Computed values

Compound; System; Method; Remark; Result
OH-terminated amorphous SiO2 (4.1 OH nm⁻²); "etch step (*O)SiF3 + H2S(g) → *OH + SiF3(SH)(g) (H2S breaking the last Si-O back bond; once the site has reacted with 2 HF), Si site with initial Si-F bond lengths of 1.56, 1.57 and 1.57 Å and Si-O of 1.60 Å, cleavage of the 1.60 Å bond, 1.45 nm² surface cell"; HSE06-D3(BJ)//r²SCAN+rVV10 with a ωB97M-V cluster correction; "not checked against measurements; one patch of a glass that a learned potential made; one site of one small amorphous model; the surface is metastable, as it has a lower form"; "adsorption energy E_ads before reaction (negative = exothermic) -0.43 eV; ΣE(isolated products) − ΣE(isolated reactants) 0.95 eV; reaction energy before product desorption (relative to isolated reactants) 0.41 eV"
hydrogen-passivated (2×1) reconstruction of the silicon (001) surface, outside the reaction site; reaction AsH2C(CH3)3(g) → AsHC(CH3)3* + H* (dissociative adsorption) at neighbouring atoms of two dimers in one row (bare Si and bare Si), surface cell area 2.36 nm²; r²SCAN+rVV10; not checked against measurements; "E_ads before reaction (negative = bound) -1.19 eV; reaction energy from separated reactants to product -2.82 eV"
bare Si(001)-2×1 surface; reaction Ge2H6(g) → Ge2H5* + H* (dissociative adsorption) at neighbouring atoms of two dimers in one row (bare Ge and bare Ge), surface cell area 2.36 nm²; HSE06-D3(BJ)//r²SCAN+rVV10; not checked against measurements; "E_ads before reaction (negative = bound) -0.80 eV; reaction energy from separated reactants to product -1.96 eV; energy of reaction from isolated reactants to product, at the best site identified -2.12 eV"
β-phase Si3N4(0001) with surface group densities of 6.0 nm⁻² (NH2) and 6.0 nm⁻² (NH); "reaction N-HfCl(NH2)2* + NH3 → N-Hf(NH2)3* + HCl (co-reactant's ligand exchange; following N-H* + HfCl4 → N-HfCl3* + HCl and then N-HfCl3* + NH3 → N-HfCl2(NH2)* + HCl and then N-HfCl2(NH2)* + NH3 → N-HfCl(NH2)2* + HCl; the grafted Hf is bonded to one N and three NH2 of the surface), surface cell area 1.50 nm²"; RPBE//r²SCAN+rVV10; not checked against measurements; "E_ads before reaction (negative = bound) -0.18 eV; energy change on going from the separated reactants to the separated products 1.50 eV; energy of the adsorbed products relative to the separated reactants, before desorption 0.23 eV; ΔE_des of the gaseous product 1.27 eV"